crystal  space group  system  functional  remark  result  experiment
SrAg5Cd  I-4m2  -  r2SCAN meta-GGA  -  average DOS within approximately ±0.2 eV of the Fermi level 0.387 states/eV per atom  -
Al4 As1 In1 P4  R3m  -1% [1-100] uniaxial strain  HSE06 hybrid DFT  -  calculated smallest direct gap 2.785 eV  -
cesium rubidium indium iodide CsRb<sub>2</sub>InI<sub>6</sub>  R3  -  rev-vdW-DF2  doubtful  hole effective mass m<sub>h</sub>* harmonically averaged over directions 5.325 m_0  -
yttrium gallium nitride YGaN<sub>2</sub>  R3m  -  PET-OMat-S (machine-learned potential)  -  elastic stiffness coefficient c<sub>44</sub> 14.55 GPa; isotropic Poisson ratio (VRH) 0.364; isotropic aggregate V<sub>P</sub> 5.680 km/s; v<sub>t</sub> (polycrystal) 2.629 km/s; θ<sub>D</sub> from elastic constants 357.0 K  -
intermetallic PtAg<sub>5</sub>  P4/mmm  -  HSE06 hybrid DFT  -  average DOS within approximately ±0.2 eV of the Fermi level 0.257 states/eV per atom  -
10H-zinc sulfide  -  biaxial ε<sub>∥</sub> = -1.6%, (0001) plane  HSEsol  -  calculated E<sub>gap</sub> 3.28 eV  unstrained ZnS (β, F-43m): band gap 3.54 eV (300 K)
calcium peroxide (CaO<sub>2</sub>)  C2/c  biaxial ε<sub>∥</sub> = -4.5%, (001) plane  HSE06 hybrid DFT  -  calculated smallest direct gap 5.210 eV  -
Be4 O1 Se3  P-43m  -  HSE06 hybrid DFT  -  calculated E<sub>gap</sub> 2.50 eV  -